First-principles data

1. BaWO3 (space group Pm-3m): r²SCAN+rVV10 mean density of states in a window of roughly ±0.4 eV centred on E_F 0.341 states/eV per atom
2. ordered SrRu2GeAs0.5P0.5 (space group Amm2): PBEsol mean density of states in a window of roughly ±0.4 eV centred on E_F 0.464 states/eV per atom, G_Hill 64.44 GPa, VRH-averaged elastic modulus E 157.8 GPa, maximum zone-centre vibrational frequency of the computational cell 382.9 cm⁻¹, formation energy referenced to the I4mm phases of SrRu2GeP and SrRu2GeAs -0.735 meV/atom, ν_H 0.224
3. Ca2ZnNiRu (space group Cm): LDA mean density of states in a window of roughly ±0.4 eV centred on E_F 0.746 states/eV per atom, spin polarisation of the electronic states near the Fermi level -3.59 %, max. atomic spin moment m_s 0.219 μB
4. MnCoNi3 (space group Cm): PBEsol mean density of states in a window of roughly ±0.4 eV centred on E_F 1.466 states/eV per atom, spin polarisation of the electronic states near the Fermi level -27.47 %, max. atomic spin moment m_s 1.652 μB
5. CuAl5 (space group I4/mcm): PBEsol mean density of states in a window of roughly ±0.4 eV centred on E_F 0.345 states/eV per atom, G_Hill 39.13 GPa, VRH-averaged elastic modulus E 102.3 GPa, C11 139.3 GPa, C12 52.16 GPa, C13 63.10 GPa
6. LaRhGa (space group Amm2): HSE06 mean density of states in a window of roughly ±0.4 eV centred on E_F 0.562 states/eV per atom
7. HfWSi (space group Pnma): r2SCAN mean density of states in a window of roughly ±0.4 eV centred on E_F 0.375 states/eV per atom, G_Hill 118.1 GPa, VRH-averaged elastic modulus E 298.9 GPa, ν_H 0.266, isotropic aggregate V_P 5.304 km/s, v_t (polycrystal) 2.995 km/s
8. Au3O2 (space group R-3m): r2SCAN mean density of states in a window of roughly ±0.4 eV centred on E_F 0.406 states/eV per atom